Computed values

DFT (r2SCAN) run on LaNb3O9 (space group No. 11) (remark: has imaginary modes) finished: lowest phonon frequency ω_min (imaginary shown as negative) = -222 1/cm, upper limit of the phonon spectrum = 941 1/cm